V5W2Cr [I4/mmm], (100) surface plane, 8.5 Å thick film by HISS -> electron work function 5.0 eV
Zr2SSe3, selenium-site chlorine (Cl_Se) (site 3 of 3) in a sheet, substituted fraction x = 1/18 by HSE06 -> calculated electronic gap between occupied and empty levels 0.000 eV
SrO [P63/mmc], (10-11) surface plane, 11.9 Å thick film by HSE06 -> surface energy per unit area 1.0 J/m2
Nb5Si4 [P63/mcm], Ge substituting for Si (8-fold site), 1 in 16 by r²SCAN -> unit-cell parameter a 7.832 Å, c-axis lattice parameter 5.334 Å, mean distance between the dopant and its 8 nearest neighbours 2.578 Å, lattice volume change on a per-atom basis 0.445 %
LaYSbO2 [I4mm], oxygen-site carbon (C_O), substituted fraction x = 1/10 by r²SCAN+D3(BJ)-ATM -> density of states within about 0.4 eV of the Fermi energy 0.335 states/eV per atom
Na2Nb2Se3S [P3m1] by mTASK -> calculated minimum direct band gap 1.054 eV
La2CoCuC [P4/mmm], copper-site platinum (Pt_Cu), substituted fraction x = 1/6 by r²SCAN+SOC -> substitution energy -1.9 eV
In5Ga3As8 [Pm], neutral indium vacancy defect (Vac_In) (site 4 of 5), 32-site supercell, all Δμ = 0 relative to the elemental phases by MACE-MPA-0 (machine-learned potential) -> formation enthalpy 2.1 eV
TaVMo8Si6 [C2], neutral silicon vacancy defect (Va_Si) (next to 8 Mo and 2 Si), 32-site supercell, all Δμ = 0 relative to the elemental phases by PET-OMat-S (machine-learned potential) -> formation enthalpy 2.3 eV
V2MoSi [P42/mmc] by HSE06 -> B_0 238 GPa
BaAlP2O8 [P-3m1], neutral phosphorus vacancy defect (Vac_P), 36-site supercell, all Δμ = 0 relative to the elemental phases by HSE06 (remark: doubtful: it includes the strain energy of another functional's geometry) -> formation enthalpy 13.6 eV
Y6RuI10 [P-1], neutral interstitial iodine (I_i), 34-site supercell by HSE06 -> displacement d_max of the most displaced host atom 1.226 Å